[PET-OMat-S+D3(BJ) (machine-learned potential)] Ga₄SeS₃ [P-6m2], Al_Ga (site 3 of 4), on 1 of 32 sublattice sites: substitutional energy = -0.46 eV
[PET-MAD-S 1.6 (machine-learned potential)] BaPd₂Ag₄ [I4/mmm], neutral v_Pd, 28-atom supercell, referenced to the pure elements: formation energy = 1.66 eV
[PBEsol] Co₂ZnAl₃(101) surface [P4/mmm], t_film = 10.9 Å: total magnetic moment per atom = 0.08 Bohr magnetons per atom
[HISS] Ba₂YPd₃Sb₄ [C222], Li_Pd (4-fold site), on 1 of 9 sublattice sites: density of electronic states g(E) within roughly 0.4 eV on either side of the Fermi level = 0.214 states/eV per atom
[r2SCAN+rVV10] ScCo2ZnGe2 [P-3m1], Cd substituting for Zn, 1 in 6: substitutional energy = 1.35 eV
[LDA] UAu₂Sn [R-3m], Bi_Sn, on 1 of 8 sublattice sites (remark: doubtful: it includes the strain energy of another functional's geometry): substitutional energy = 0.55 eV
[rVV10] LaHI2 [Cmcm]: CBM effective mass = 1.45 m₀
[MVS] TiPt4Se5Te5 [P3m1], P substituting for Te (site 2 of 5), 6.67% P (remark: doubtful): total spin moment per cell = 0.428 μ_B
[PBEsol] TaRh2Zn [I4/mmm], Pt substituting for Rh, 1 in 16: substitutional energy = -0.14 eV
[HSE12s] Au₆CuInSn₈ [P-3m1], neutral Auᵢ, supercell of 48 atoms: density of electronic states g(E) within roughly 0.4 eV on either side of the Fermi level = 0.315 states/eV per atom
[HSE06] Au₅Cu₄Ge [P4/mmm] (remark: doubtful: it includes the strain energy of another functional's geometry): ΔEf = -0.02 eV atom⁻¹
[PBEsol] BaPdSbO₆(11-20) surface [P312], t_film = 10.5 Å: electron affinity χ = 6.57 eV
[r2SCAN] Ca₂Pd₃AuAl₄ [P-4m2]: density of electronic states g(E) within roughly 0.4 eV on either side of the Fermi level = 0.465 states/eV per atom
[SevenNet-l3i5 (machine-learned potential)] Hf4Rh3Zn [I4/mmm]: ΔEf = -0.72 eV atom⁻¹
[LDA] YCuBi₂(100) surface [P4/nmm], t_film = 9.0 Å: work function = 4.22 eV
[WC] Zr₅SnGe₂ [Fmmm], Zn_Sn, on 1 of 4 sublattice sites (remark: doubtful: it includes the strain energy of another functional's geometry): substitutional energy = 1.65 eV